Calculated properties

[DFT-PBE] hexagonal molybdenum mononitride [P63/mmc], neutral nitrogen monovacancy, in the nitrogen-rich limit, using a cell of 32 atoms: defect formation energy = 1.23 eV
[LAK] In3GaSe2S2 [P3m1], Pb substituting for Ga, under -3% of biaxial strain in the (0001) plane, 1 in 4 (remark: doubtful): calculated widest band gap in the vicinity of the Fermi level = 1.437 eV
[DFT-PBEsol] CdZn3O4 [P3m1], neutral Cd vacancy, 32-atom cell (remark: doubtful: the moment doesn't fit the electron count, so bands are partly filled on this k-mesh): total magnetization of the cell = 1.034 Bohr magnetons, largest single-site spin moment (m_max) = 0.273 Bohr magnetons
[DFT-HSE06] rhombohedral PbSe2Sn(11-20) surface [R-3m], 4.3 Å thick: calculated band gap Eg = 1.83 eV
[DFT-PBEsol] PbSiC2 [P3m1], Al substituting for Si (site 3 of 3), 1 in 12: calculated widest band gap in the vicinity of the Fermi level = 0.210 eV, calculated energy separation between the highest filled and lowest empty states = 0.000 eV
[DFT-PBEsol] Heusler Co2GaMn [Fm-3m]: cell parameter a = 5.633 angstrom [observed: a = 5.767 Å (Heusler)]
[vdW-DF-cx] cubic Bi3Sr(111) surface [Pm-3m], 5.8 Å thick: D(E) averaged from about 0.2 eV below to about 0.2 eV above EF = 0.685 states/eV per atom
[DFT-PBE] omega-phase titanium(10-10) surface, 18.5 Å thick: electron work function = 3.48 eV [observed: Ti (P63/mmc): work function = 4.33 eV (approximate)]
[DFT-PBE] cubic Al4Co3Ni [Im-3m]: cell parameter a = 5.731 angstrom
[DFT-PBE] InGa2Bi3 [I-4m2], (100) surface, 9.3 Å film: electron work function = 4.04 eV
[DFT-PBEsol] cubic AlCuGa [F-43m]: lowest zone-center optical phonon frequency (negative if imaginary) = 192.8 cm^-1
[DFT-PBEsol] Ga2PAs [Pm], Se substituting for As (site 1 of 3), 1 in 6: calculated widest band gap in the vicinity of the Fermi level = 0.817 eV, calculated energy separation between the highest filled and lowest empty states = 0.000 eV [observed: undoped GaP0.5As0.5 (alloy, F-43m): band gap = 2.05 eV]
[DFT-PBEsol] monoclinic ordered Zr0.5Ti0.5O2(010) surface [P21/m], 5.8 Å thick: ionization potential = 7.53 eV
[PBE+D3(BJ)] CuPt-type In0.5Ga0.5As(11-20) surface, 8.3 Å thick (remark: doubtful: it includes the strain energy of another functional's geometry): surface formation energy = 0.66 J/m²
[PW91] Li2MgTl [Fm-3m], (110) surface, 9.4 Å film: electron work function = 3.45 eV
[DFT-PBEsol] GaAl3O6 [R3], neutral Ga vacancy, 40-atom cell: total magnetization of the cell = 3 Bohr magnetons, largest single-site spin moment (m_max) = 0.393 Bohr magnetons
[DFT-PBEsol] tetragonal diiron arsenide(001) surface [P4/nmm], 17.3 Å thick: electron work function = 3.94 eV
[r2SCAN+D3(BJ)] monoclinic ordered GaSe0.75S0.25 [Cm], isolated sheet, 2 ML (remark: doubtful): me* = 0.33 m0
[DFT-HSE06] rhombohedral C4Si(10-11) surface [R-3m], 7.1 Å thick: calculated band gap Eg = 0.00 eV
[DFT-PBE] rhombohedral GaInO3 [R32], zirconium atom occupying an indium lattice site, 1/8 substitution: cell parameter a = 5.361 angstrom, unit-cell parameter c = 14.20 angstrom, average distance from the dopant site to its 6 nearest neighbors = 2.136 angstrom, atomic volume change ΔΩ/Ω0 = 1.192 %
[DFT-PBE] GeSe6Sn2, isolated sheet: E_form = -0.26 eV/atom
[HSE06@PBE] o-hafnium(IV) oxide(100) surface [Pca21], 10.4 Å thick: ionization potential = 8.33 eV
[DFT-PBE] rhombohedral CuNiRu2(11-20) surface [R-3m], 7.8 Å thick: electron work function = 4.49 eV
[DFT-PBEsol] trigonal Al2Ge2La [P-3m1], silicon atom occupying a germanium lattice site, 1/12 substitution (remark: doubtful: it includes the strain energy of another functional's geometry): substitution energy = 0.17 eV
[DFT-PBE] cubic ordered In0.75Ga0.25Sb [P-43m]: V/N = 34.8 Å3/atom
[r2SCAN+D3(BJ)-ATM] MgZn4S5 [Imm2]: V/N = 19.9 Å3/atom
[DFT-PBE] titanium monosulphide, (10-10) slab, around 8 angstroms thick, outermost sulfur swapped out for tellurium: calculated band gap Eg = 0.00 eV
[optB86b-vdW] MnP-type platinum monogermanide(001) surface, 15.2 Å thick: electron work function = 4.77 eV
[DFT-PBEsol] hexagonal LaY2 [P-6m2], calcium atom occupying an yttrium lattice site (next to 12 Y), 25% Ca doping: cell parameter a = 3.624 angstrom, unit-cell parameter c = 17.67 angstrom, average distance from the dopant site to its 12 nearest neighbors = 3.657 angstrom, atomic volume change ΔΩ/Ω0 = 3.197 %
[DFT-PBE] monoclinic AlInO6Sc2 [Cm] (remark: doubtful: the cell and its end members may not have kept one structure): energy relative to the composition-weighted average of ScAlO3 and ScInO3 in their C2/m forms = 49.21 meV atom⁻¹
[DFT-PBEsol] orthorhombic Mg3OS3Zn [Amm2]: calculated band gap Eg = 2.16 eV
[WC] orthorhombic ordered CdSe0.75Te0.25 [Pmm2]: calculated widest band gap in the vicinity of the Fermi level = 0.237 eV, calculated energy separation between the highest filled and lowest empty states = 0.237 eV